Compound & System & Theory & Remark & Result \\
\hline
substrate-free ZrO2 film 8 cation layers thick, cut parallel to the (112) plane of the tetragonal P42/nmc crystal & indices based on a 3.6 × 3.6 × 5.2 Å unit cell, -3% in-plane biaxial strain, no adsorbates & HSE06 on r2SCAN+rVV10 geometries & not checked against measurements; it may have no barrier to the lower form; only metastable; the k-mesh can miss a band edge & ionisation energy (mean of both faces) 6.67 eV; average electron affinity (EA) of the top and bottom surfaces 2.11 eV; computed bandgap energy (counting any surface states) 4.56 eV \\
substrate-free Hf0.5Zr0.5O2 film with a thickness of 8 cation layers, cut parallel to the (111) plane of the polar Pca21 crystal & P ∥ c, alt. Hf/Zr planes, F⁻ ads. on (+) face, O swapped for F on (−) face, 1 each per 45 Å² & one-shot HSE06 on r2SCAN+rVV10 orbitals and geometries & not checked against measurements; the k-mesh can miss a band edge & ionization energy at the positive polar face 8.16 eV; ionisation energy I of the surface with negative bound charge 7.45 eV; E_vac − E_CBM at the positive polar face 2.86 eV; χ (P⁻ surface) 2.15 eV; computed bandgap energy (counting any surface states) 5.31 eV \\
substrate-free HfO2 film with a thickness of 5 cation layers, cut parallel to the (111) plane of the polar Pca21 crystal & polar direction c, 45 Å² surface cell with 2 H⁺ attached to the negative face and 2 OH⁻ to the positive face & one-shot HSE06 on r2SCAN+rVV10 orbitals and geometries & this method missed its lab check; sensitive to the arrangement of H; the k-mesh can miss a band edge & ionisation energy I from bulk Ev at the surface with positive bound charge 6.38 eV; bulk-based ionization potential (IP) of the negative polar face 6.31 eV \\